Simulation summary

When CuNi2Zr (space group I4/mmm) is calculated with r²SCAN, the D_calc is 8.510 g cm⁻³, the nearest-neighbor distance averaged over all atoms is 2.639 angstrom, the cell parameter a is 3.817 angstrom, the length of lattice vector c is 7.292 angstrom and the mean bond length between the Zr site and its 12 nearest neighbours is 2.659 angstrom.

We ran r²SCAN on Ga2MgSe2Te2 (space group C2) and found that its D_calc is 4.701 g cm⁻³, its nearest-neighbor distance averaged over all atoms is 2.513 angstrom, its cell parameter a is 8.369 angstrom, its length of lattice vector b is 11.22 angstrom, its length of lattice vector c is 5.942 angstrom and its β (conventional cell) is 133.1 deg.

We ran r²SCAN on AlScYAg (space group F-43m) and found that its D_calc is 5.062 g cm⁻³, its nearest-neighbor distance averaged over all atoms is 3.059 angstrom, its cell parameter a is 7.065 angstrom and its mean bond length between the Ag site and its 8 nearest neighbours is 3.059 angstrom.

We ran r²SCAN on Ga2Ag2LaSr (space group P-3m1) and found that its D_calc is 6.400 g cm⁻³, its nearest-neighbor distance averaged over all atoms is 2.916 angstrom, its cell parameter a is 4.685 angstrom, its length of lattice vector c is 7.940 angstrom and its mean bond length between the Ga site and its 3 nearest neighbours is 2.706 angstrom.

We ran r²SCAN on Sn2Ru2LaY (space group P4mm) and found that its D_calc is 7.654 g cm⁻³, its nearest-neighbor distance averaged over all atoms is 2.813 angstrom, its cell parameter a is 4.563 angstrom, its length of lattice vector c is 6.954 angstrom and its mean bond length between the Y site and its 10 nearest neighbours is 3.180 angstrom.

We ran r²SCAN on Ga2Cd2O5 (space group R3m) and found that its D_calc is 6.548 g cm⁻³, its nearest-neighbor distance averaged over all atoms is 2.031 angstrom, its cell parameter a is 3.274 angstrom, its length of lattice vector c is 36.42 angstrom and its mean bond length between the Cd site and its 4 nearest neighbours is 2.147 angstrom.

We ran r²SCAN on ZnPdMg (space group Amm2) and found that its D_calc is 7.090 g cm⁻³, its nearest-neighbor distance averaged over all atoms is 2.681 angstrom, its cell parameter a is 4.154 angstrom, its length of lattice vector b is 3.504 angstrom, its length of lattice vector c is 12.62 angstrom and its mean bond length between the Pd site and its 12 nearest neighbours is 2.803 angstrom.

When Ge3SnO8 (space group C2/m) is calculated with r²SCAN, the D_calc is 6.425 g cm⁻³, the nearest-neighbor distance averaged over all atoms is 1.903 angstrom, the cell parameter a is 8.956 angstrom, the length of lattice vector b is 5.940 angstrom, the length of lattice vector c is 4.515 angstrom and the β (conventional cell) is 90.81 deg.

When Be2Si2As3P (space group C2) is calculated with r²SCAN, the D_calc is 3.734 g cm⁻³, the nearest-neighbor distance averaged over all atoms is 2.232 angstrom, the cell parameter a is 11.77 angstrom, the length of lattice vector b is 5.283 angstrom, the length of lattice vector c is 5.276 angstrom and the β (conventional cell) is 116.5 deg.

When dicalcium diphosphate (space group C2/m) is calculated with r²SCAN, the D_calc is 2.940 g cm⁻³, the nearest-neighbor distance averaged over all atoms is 1.672 angstrom, the cell parameter a is 6.875 angstrom, the length of lattice vector b is 9.127 angstrom, the length of lattice vector c is 4.659 angstrom and the β (conventional cell) is 100.8 deg. In experiments on Ca2P2O7 (phase not stated), the density is 3.09 g/cm³ (288 to 298 K).

When PbRh5 (space group R32) is calculated with GGA-PBEsol, the D_calc is 13.43 g cm⁻³, the nearest-neighbor distance averaged over all atoms is 2.704 angstrom, the cell parameter a is 4.801 angstrom, the length of lattice vector c is 13.42 angstrom and the mean bond length between the Rh site and its 12 nearest neighbours is 2.760 angstrom.

We ran GGA-PBEsol on NbTaCs2O6 (space group Amm2) and found that its D_calc is 6.918 g cm⁻³, its nearest-neighbor distance averaged over all atoms is 2.083 angstrom, its cell parameter a is 7.885 angstrom, its length of lattice vector b is 6.183 angstrom, its length of lattice vector c is 6.258 angstrom and its mean bond length between the Cs site and its 12 nearest neighbours is 3.015 angstrom.